an isolated pair of neutral Ne and Lu atoms, lowest electronic state found, relative to the separate atoms | scalar-relativistic Hartree-Fock (remark: not checked against measurements) | interaction energy at a separation of 1.2 Å: 34.03 eV | interaction energy at a separation of 1.3 Å: 22.50 eV | interaction energy at a separation of 1.4 Å: 14.80 eV | interaction energy at a separation of 1.5 Å: 9.721 eV | interaction energy at a separation of 1.6 Å: 6.423 eV | interaction energy at a separation of 1.8 Å: 2.952 eV